First-principles data

Cu (Fm-3m), Ag-P pair (Ag on Cu's site and P on Cu's site), 108-site supercell, 4.38 Å apart, on lattice sites 4.37 Å apart, sharing 2 host neighbours by DFT-r2SCAN (remark: this method missed its lab check on indium's pairs in Cu and Ag) => E<sub>b</sub> (positive if bound) 0.000 eV
Ru (P6<sub>3</sub>/mmc), defect pair of titanium and off-center chlorine, each replacing one ruthenium atom,, 96-site supercell, 3.50 Å apart, on lattice sites 3.79 Å apart, sharing 2 host neighbours, Cl beside 3 Ru by PBEsol on rescaled r²SCAN geometries (remark: the same calculation in r2SCAN missed its lab check on indium's pairs in Cu and Ag; may include binding to the vacancy beside Cl) => E<sub>b</sub> (positive if bound) -0.038 eV
Al (Fm-3m), Si_Al-O_i pair, 108-site supercell, 4.41 Å apart, sharing 1 host neighbour, O beside 4 Al by PBEsol on rescaled r²SCAN geometries (remark: not checked against measurements) => E<sub>b</sub> (positive if bound) -0.003 eV
NiSi (Pnma), As-H pair (As on Si's site and interstitial H), MnP type structure, 96-site supercell, 3.39 Å apart, sharing no host neighbours, H beside 3 Ni and 2 Si by PBEsol on rescaled r²SCAN geometries (remark: not checked against measurements) => E<sub>b</sub> (positive if bound) -0.023 eV
Mo (Im-3m), Al-Ti pair (Al on Mo's site and Ti on Mo's site), 108-site supercell, 4.47 Å apart, on lattice sites 4.46 Å apart, sharing 2 host neighbours by PBEsol on rescaled r²SCAN geometries (remark: the same calculation in r2SCAN missed its lab check on indium's pairs in Cu and Ag) => E<sub>b</sub> (positive if bound) -0.049 eV
RuAl (Pm-3m), Cu_Ru–Cu_Ru defect pair, CsCl type structure, 108-site supercell, 4.21 Å apart, on lattice sites 4.22 Å apart, sharing 4 host neighbours by PBEsol on rescaled r²SCAN geometries (remark: not checked against measurements) => E<sub>b</sub> (positive if bound) -0.004 eV
Co (Fm-3m), Ti_Co–Ti_Co defect pair, 108-site supercell, 2.70 Å apart, on lattice sites 2.48 Å apart, sharing 4 host neighbours, parallel moments by RPBE on rescaled r²SCAN geometries (remark: the same calculation in r2SCAN missed its lab check on indium's pairs in Cu and Ag) => E<sub>b</sub> (positive if bound) -0.245 eV
one Hf atom on an unsupported 1H-MoS<sub>2</sub> monolayer in which a single Mo is replaced with Re by r²SCAN+rVV10 (remark: this method missed its lab check; a lower state that displaces an atom of the sheet isn't counted) => E<sub>ads</sub> at the most favorable site, referenced to the isolated atom, positive for binding 4.61 eV, energy relative to bulk Hf at its deepest site 2.08 eV, lowest-energy-site energy with respect to an adatom on the pristine monolayer -1.81 eV
one Zr atom on an unsupported 1H-MoS<sub>2</sub> monolayer in which a single Mo is replaced with Re by rev-vdW-DF2 on r²SCAN+rVV10 geometries (remark: the same calculation in r2SCAN+rVV10 missed its lab check; a lower state that displaces an atom of the sheet isn't counted) => E<sub>ads</sub> at the most favorable site, referenced to the isolated atom, positive for binding 4.00 eV, lowest-energy-site energy with respect to an adatom on the pristine monolayer -0.59 eV
Sr single atom on freestanding 1H-MoS<sub>2</sub> (monolayer) with a 21.8° tilt grain boundary of 5-7 dislocation cores and S-S bonds by RPBE on r²SCAN+rVV10 geometries (remark: the same calculation in r2SCAN+rVV10 missed its lab check) => E<sub>ads</sub> at the most favorable site, referenced to the isolated atom, positive for binding 3.07 eV, energy at the penetration transition state, referenced to the free atom 1.84 eV, lowest-energy-site energy with respect to an adatom on the pristine monolayer -2.37 eV, energy change from an adatom on the pristine sheet to the transition state for crossing the sheet 2.54 eV
Cd adatom on free-standing 1L 1H-WSe<sub>2</sub> with a WSe6 nanopore (one W and all six Se bonded to it absent) by HSE06+rVV10 on r²SCAN+rVV10 geometries (remark: the same calculation in r2SCAN+rVV10 missed its lab check; the empty opening is metastable) => E<sub>ads</sub> at the most favorable site, referenced to the isolated atom, positive for binding 3.82 eV, lowest-energy-site energy with respect to an adatom on the pristine monolayer -3.58 eV
one Si atom on free-standing graphene with a divacancy rebuilt as three pentagons and three heptagons by RPBE-D3(0) on r²SCAN+rVV10 geometries (remark: barely checked against measurements) => binding energy E<sub>b</sub> at the lowest-energy site (with respect to the isolated atom, positive for binding) 2.74 eV, relative stability vs an adatom on the pristine sheet at the deepest site (negative = more stable) -2.31 eV